Calculated properties

the gas-phase ion-pair formation e⁻ + As(OH)3 → As(OH)2⁺ + OH⁻ + e⁻ was studied in PBE0-D3(BJ)//ωB97X-D3(BJ) (remark: not checked against measurements), where its reaction threshold energy from thermochemistry at 0 K equals 9.76 eV.
Within B2GP-PLYP-D3(BJ)//ωB97X-D3(BJ), the gas-phase dissociative ionization e⁻ + NbFCl → NbF⁺ + Cl + 2 e⁻ (remark: not checked against measurements; an electronic state is unsure) is found to have a reaction threshold energy from thermochemistry at 0 K of 12.49 eV.